DFT results

In4NAs2Bi (R3m) was studied in PET-OMAD-S (machine-learned potential), where its elastic modulus C<sub>44</sub> equals 13.20 GPa, its Hill-averaged Poisson ratio equals 0.377, its longitudinal sound velocity v<sub>l</sub> (polycrystalline) equals 3.343 km s⁻¹, its transverse elastic wave velocity in the polycrystal equals 1.485 km s⁻¹ and its θ<sub>D</sub>^el equals 166.9 K.
Within SevenNet-l3i5 (machine-learned potential), SrPd<sub>2</sub>Al (P6<sub>3</sub>/mmc) is found to have an elastic modulus C<sub>44</sub> of 18.01 GPa, a Hill-averaged Poisson ratio of 0.346, a longitudinal sound velocity v<sub>l</sub> (polycrystalline) of 3.925 km s⁻¹, a transverse elastic wave velocity in the polycrystal of 1.904 km s⁻¹ and a θ<sub>D</sub>^el of 226.6 K.
Within PET-OMat-S (machine-learned potential), BeZn<sub>4</sub>SSe<sub>4</sub> (R3m) is found to have an elastic modulus C<sub>44</sub> of 27.70 GPa, a Hill-averaged Poisson ratio of 0.281, a longitudinal sound velocity v<sub>l</sub> (polycrystalline) of 4.660 km s⁻¹, a transverse elastic wave velocity in the polycrystal of 2.573 km s⁻¹ and a θ<sub>D</sub>^el of 306.2 K.
Ca<sub>3</sub>ZnAl<sub>3</sub>Ga<sub>2</sub> (P-62m) was studied in SevenNet-0 (machine-learned potential), where its elastic modulus C<sub>44</sub> equals 22.91 GPa, its Hill-averaged Poisson ratio equals 0.320, its longitudinal sound velocity v<sub>l</sub> (polycrystalline) equals 4.656 km s⁻¹, its transverse elastic wave velocity in the polycrystal equals 2.398 km s⁻¹ and its θ<sub>D</sub>^el equals 287.6 K.
MoTiSi<sub>3</sub>C<sub>5</sub> (P3m1) was studied in PET-OMat-S (machine-learned potential), where its elastic modulus C<sub>44</sub> equals 52.69 GPa, its Hill-averaged Poisson ratio equals 0.308, its longitudinal sound velocity v<sub>l</sub> (polycrystalline) equals 8.442 km s⁻¹, its transverse elastic wave velocity in the polycrystal equals 4.449 km s⁻¹ and its θ<sub>D</sub>^el equals 655.5 K.
Cs2TaSBr5 (I4mm) was studied in PET-OMat-S+D3(BJ) (machine-learned potential), where its elastic modulus C<sub>44</sub> equals 7.60 GPa, its Hill-averaged Poisson ratio equals 0.280, its longitudinal sound velocity v<sub>l</sub> (polycrystalline) equals 2.127 km s⁻¹, its transverse elastic wave velocity in the polycrystal equals 1.176 km s⁻¹ and its θ<sub>D</sub>^el equals 120.3 K.
Within PET-MAD-S 1.6 (machine-learned potential), Na3WO3F3 (R3) is found to have an elastic modulus C<sub>44</sub> of 29.32 GPa, a Hill-averaged Poisson ratio of 0.272, a longitudinal sound velocity v<sub>l</sub> (polycrystalline) of 4.439 km s⁻¹, a transverse elastic wave velocity in the polycrystal of 2.483 km s⁻¹ and a θ<sub>D</sub>^el of 348.6 K.
Within MACE-MPA-0+D3(BJ) (machine-learned potential), Cs<sub>3</sub>BO<sub>3</sub> (P6<sub>3</sub>/m) is found to have an elastic modulus C<sub>44</sub> of 7.04 GPa, a Hill-averaged Poisson ratio of 0.274, a longitudinal sound velocity v<sub>l</sub> (polycrystalline) of 2.431 km s⁻¹, a transverse elastic wave velocity in the polycrystal of 1.356 km s⁻¹ and a θ<sub>D</sub>^el of 146.4 K.
stannite Ag<sub>2</sub>ZnSnTe<sub>4</sub> was studied in DFT-PBEsol, where its elastic modulus C<sub>44</sub> equals 21.21 GPa, its Hill-averaged Poisson ratio equals 0.357, its longitudinal sound velocity v<sub>l</sub> (polycrystalline) equals 3.310 km s⁻¹, its transverse elastic wave velocity in the polycrystal equals 1.560 km s⁻¹ and its θ<sub>D</sub>^el equals 166.1 K.
Within DFT-PBEsol, Cs<sub>2</sub>MoF<sub>5</sub> (P4/mmm) (remark: not the ground state) is found to have an elastic modulus C<sub>44</sub> of 8.07 GPa, a maximum local spin moment of 1.865 Bohr magnetons, a Hill-averaged Poisson ratio of 0.282, a longitudinal sound velocity v<sub>l</sub> (polycrystalline) of 3.013 km s⁻¹, a transverse elastic wave velocity in the polycrystal of 1.661 km s⁻¹ and a θ<sub>D</sub>^el of 195.4 K.
CoNi<sub>2</sub>Cu (P4/mmm) was studied in SevenNet-0 (machine-learned potential), where its elastic modulus C<sub>44</sub> equals 76.46 GPa, its Hill-averaged Poisson ratio equals 0.363, its longitudinal sound velocity v<sub>l</sub> (polycrystalline) equals 5.357 km s⁻¹, its transverse elastic wave velocity in the polycrystal equals 2.483 km s⁻¹ and its θ<sub>D</sub>^el equals 371.2 K.
Rb2AsBr5 (I4mm) was studied in PET-OMat-S (machine-learned potential), where its elastic modulus C<sub>44</sub> equals 4.96 GPa, its highest Gamma-point phonon wavenumber of the calculated cell equals 265.1 cm⁻¹, its Hill-averaged Poisson ratio equals 0.274, its longitudinal sound velocity v<sub>l</sub> (polycrystalline) equals 2.071 km s⁻¹, its transverse elastic wave velocity in the polycrystal equals 1.156 km s⁻¹ and its θ<sub>D</sub>^el equals 112.5 K.